DFT results

Crystal; Symmetry; Case; Functional; Remark; EA [eV]
WSeTe; P6_3mc; isolated sheet, N = 3 layers; PBE; doubtful; 5.01